Co3Ga [P63/mmc] / r2SCAN / bare Drude plasma energy 5.90 eV / minimum unscreened ħω_p over polarizations 5.42 eV / lowest plasmon energy ħω_pl 14.85 eV / plasmonic quality factor −ε1/ε2 at 633 nm 0.60 / αs (opaque sample) 31 % / visible light transmittance of a 10 nm film 24 %
BaPd₅Si₃ [Cmcm] / r2SCAN / abs. cross section per particle volume (small sphere in water, 400–700 nm) 22 μm²/μm³ / abs. cross section per particle volume (small sphere in water, 700–1350 nm) 5.4 μm²/μm³
LuPaO₄ [P4/mmm] / r2SCAN / Lu-site Vzz -0.031 ×10²¹ V/m² / EFG asymmetry parameter η at the Lu site 0.00 / absolute value of eQV_zz/h at the lutetium nucleus 2.60 MHz / highest nuclear quadrupole resonance frequency of lutetium 0.558 MHz / Pa-site Vzz 6.00 ×10²¹ V/m² / EFG asymmetry parameter η at the Pa site 0.00
PdAu₄Zn₃ [I4/mmm] / r2SCAN / C11 175 GPa / C12 128 GPa / C13 134 GPa / C33 166 GPa / C44 53.7 GPa / C66 31.1 GPa
LaNi₅As₂ [Immm] / r2SCAN / C11 210 GPa / C12 83.8 GPa / C13 107 GPa / C22 237 GPa / C23 93.1 GPa / C33 263 GPa
Y₂Co₂In [Immm] / r2SCAN / ε2^inter(0.5 eV) 43 / ε2^inter(0.75 eV) 44 / ε2^inter(1 eV) 43 / ε2^inter(1.25 eV) 28 / ε2^inter(1.5 eV) 23 / ε2^inter(2 eV) 17
Ba2InAl [Imm2] / r2SCAN / Al 3p orbital occupancy per atom 2.8 / DOS-weighted average of E − EF over occupied Al 3p states -1.48 eV
NaLaP₂Se₆ [P1̄] / r²SCAN+rVV10 / La 5d orbital occupancy per atom 1.7 / La 4f orbital occupancy per atom 0.2 / barycentre of the filled part of the La 4f band referenced to the valence band edge Ev -1.21 eV / P 3p orbital occupancy per atom 3.0 / Se 4p orbital occupancy per atom 4.5 / barycentre of the filled part of the Se 4p band referenced to the valence band edge Ev -2.06 eV
LaY6In [P4/mmm] / r2SCAN / La 5d orbital occupancy per atom 2.7 / DOS-weighted average of E − EF over occupied La 5d states -0.95 eV / La 4f orbital occupancy per atom 0.1 / DOS-weighted average of E − EF over occupied La 4f states -0.55 eV / Y 4d orbital occupancy per atom 2.0 / DOS-weighted average of E − EF over occupied Y 4d states -1.01 eV
Ca₂Fe₂Si₂N [C2/m] / r2SCAN / C44 75.4 GPa / C55 61.2 GPa / C66 66.6 GPa / C15 10.1 GPa / C25 5.1 GPa / C35 -9.6 GPa
NbWSi₄ [C2/m] / r2SCAN / plasma energy 4.22 eV / r.m.s. Fermi speed 6.21 ×10⁵ m/s / ρλ 17.8 ×10⁻¹⁶ Ω m² / min. plasma freq. 3.16 eV / maximum plasma energy ħω_p 4.74 eV / resistivity × MFP along the best axis 14.9 ×10⁻¹⁶ Ω m²
NaCr(SO₄)₂ [P3̄] / r²SCAN+U / enthalpy of formation -1.86 eV per atom
TlUO₂(HSeO₃)(SeO₃) [P2₁/c] / r2SCAN / Tl-site Vzz 6.86 ×10²¹ V/m² / EFG asymmetry parameter η at the Tl site 0.57 / U-site Vzz 94.3 ×10²¹ V/m² / EFG asymmetry parameter η at the U site 0.27 / H-site Vzz 2.95 ×10²¹ V/m² / EFG asymmetry parameter η at the H site 0.15
BaVS₃ [Cc] / r2SCAN / T_MFA 142 K / paramagnetic Curie temperature θp 142 K
Sr₃GaSn₂ [Pnma] / r2SCAN / N_4d(EF) of Sr in states/(eV·Sr atom) 0.48 / N_4s(EF) of Ga in states/(eV·Ga atom) 0.041 / N_4p(EF) of Ga in states/(eV·Ga atom) 0.42 / N_5s(EF) of Sn in states/(eV·Sn atom) 0.010 / N_5p(EF) of Sn in states/(eV·Sn atom) 0.49
Ni₃CuN [Pm3̄m] / r2SCAN / magnetic moment on the nickel atom 0.31 Bohr magnetons / magnetic moment on the nitrogen atom 0.09 Bohr magnetons
PuSe [R3̄m] / r2SCAN / R at λ = 450 nm 20 % / R at λ = 550 nm 33 % / R at λ = 633 nm 49 % / R at λ = 650 nm 50 %
TlTcH₂Cl₈ [C2/m] / r²SCAN+rVV10 / shear modulus μ 8.1 GPa / Young's modulus 20.1 GPa / transverse contraction ratio 0.24 / ρ 3.48 g/cc / B 11.4 GPa / universal anisotropy index (5G_V/GR + KV/KR − 6) 2.9
MgRu₂Ga₂ [P4/mbm] / r2SCAN / mean atomic volume 15.0 Å³ per atom
Ba₂CaBiO₅ [Cmc2₁] / r2SCAN / shortest Bi–O distance 2.08 Å / shortest Ca–O distance 2.32 Å / shortest Ba–O distance 2.50 Å
Ba₃Pd₂Pt₇ [R3̄m] / r2SCAN / total DOS at the Fermi energy calculated with SOC 0.50 per eV per atom
Ag5Au6In [Immm] / r2SCAN / total DOS at the Fermi energy calculated with SOC 0.29 per eV per atom
SrLa₂ZrO₆ [R3] / r²SCAN shifted to the HSE06 gap / long-wavelength limit of the optical refractive index n∞ 1.96 / high-frequency dielectric constant ε∞ 3.85 / index of refraction at 589 nm 2.00 / zero-frequency electronic birefringence Δn(0) 0.041 / double refraction for 589 nm light 0.043 / Abbe's number 39
TiSiO₄ [F4̄3m] / r²SCAN + spin-orbit coupling / Eg (r2SCAN+SOC) 4.58 eV